First-principles data

With LAK on r2SCAN geometries, we obtain for an O atom (bonded to 1 In and 3 Zn; 3.91 Å from the defect) at interstitial H (charge +1; as a hydroxyl; nearest metals Zn at 2.3 Å, Zn at 2.5 Å, Zn at 2.5 Å, In at 2.6 Å and Zn at 2.7 Å) in amorphous ternary oxide containing indium and zinc in a mole ratio of 1 to 2 (remark: such values missed their lab check; a learned potential made the glass) a nuclear quadrupole coupling constant C_Q of ¹⁷O of 1.50 MHz.